Er1 O4 V1 in I4̄m2 by GGA-PBEsol -> calculated energy band gap 0.00 eV